{"formula": "low-density a-InGaZnO4 model with ρ = 5.53 g·cm⁻³", "case": "O atom (bonded to 2 In and 1 Ga; to 3 In without the defect; 2.16 Å from the defect) at an O vacancy (charge +2; the missing O was bonded to 1 In, 1 Ga and 1 Zn; nearest metals Ga at 1.8 Å, Zn at 1.8 Å, In at 2.2 Å, Zn at 2.8 Å and Zn at 3.3 Å)", "xc": "r²SCAN", "remark": "not checked against measurements; a learned potential made the glass; without the cell's charged background, about 0.2 eV higher per unit of positive charge; with the core hole its sign may differ", "O 1s binding energy shift in the initial-state approximation, relative to the O mean in the pristine film [eV]": -0.28, "defect-induced initial-state shift in the O 1s binding energy of the same atom [eV]": 0.22}